Simulation summary

Crystal, Symmetry, System, Theory, Remark, Highest zone-center phonon [cm⁻¹]
BiInO3, Pna21, +0.5% biaxial strain in the (010) plane, PBEsol, without LO-TO splitting, 566
HgZn2S3, "Imm2, No. 44", -, r²SCAN, without LO-TO splitting, 328
molybdenum trisulfide, "Imma, No. 74", -, HSE06, without LO-TO splitting, 473
Al2BAs3, "P3m1, No. 156", uniaxial strain ∥ [0001]: -0.5%, PBEsol, without LO-TO splitting, 632
Ga9NAs8, P31m, +1.6% biaxial strain in the (10-10) plane, PBEsol, "doubtful: differences from other cells or methods may come from unequal k-meshes, smearings or other settings; without LO-TO splitting", 450
Ti4SiCN2, "Pmm2, No. 25", -, PBEsol, without LO-TO splitting, 670
TiZrSn2P2, "P4mm, No. 99", -, HSE06, without LO-TO splitting, 321
LiHSe, Ama2, -, optPBE-vdW, without LO-TO splitting, 2275
V4GaSn, "P4/mmm, No. 123", -, r²SCAN, without LO-TO splitting, 344
AgFeSb, "P4/nmm, No. 129", -, PBEsol, without LO-TO splitting, 233
Rh7Ga, "Fm-3m, No. 225", uniaxial strain ∥ [001]: +1.6%, PBEsol, without LO-TO splitting, 268
In2GaAlP4, Pm, -2% uniaxial strain along [010], r²SCAN, without LO-TO splitting, 424